Calculated properties

At the SG4 level, tetragonal Al₂Ni₅Y (I4/mmm, tetragonal) shows a volume per atom of 12.8 Å^3/atom.
According to r2SCAN, rhombohedral TiBi₂SrO₆ (R3, rhombohedral) has a volume per atom of 14.9 Å^3/atom.